| Crystal | Space group | System | Theory | Result |
|---|---|---|---|---|
| wurtzite gallium(III) nitride | - | hydrogen–oxygen complex (Hᵢ–O_{N}), charge 0, Cs symmetry, local vibrational mode: the highest of 4 | r²SCAN | kinetic energy distribution (KED) fraction for the H atom in the defect 0.98; angle between the c axis and the displacement of the defect H atom 90 deg |
| bixbyite In2O3 | Ia-3 | Zn on In's site next to interstitial H, charge 0, C1 symmetry, local vibrational mode: the 2nd highest of 3, a bend or wag of H across its bond to O | r²SCAN | kinetic energy distribution (KED) fraction for the H atom in the defect 0.98; angle between ⟨100⟩ and the displacement of the defect H atom 10 deg |